First-principles data

When Na2ThAs2 (P-3m1) is calculated with r²SCAN+rVV10, the energy separation between the two highest valence bands is 0.00 eV.